- Mg2ZrCu [I4/mmm, #139]: TM electronic density of states near the Fermi level (within about 0.2 eV) 0.483 states/eV per atom